Computed values

4H-carborundum, H_{i}–Ti_{Si}, 4H, q = -1, Si site (4 × C at 1.88–1.89 Å) | r2SCAN (remark: such values missed their lab check; the frozen core may make Si's shifts 10 to 20% too large) | mean initial-state Si 2p binding energy shift of 3 atoms at 2.3 Å from the defect centre, relative to the pristine crystal: -0.40 eV | mean initial-state Si 2p binding energy shift of 3 atoms at 3.2 Å from the defect centre, relative to the pristine crystal: -0.37 eV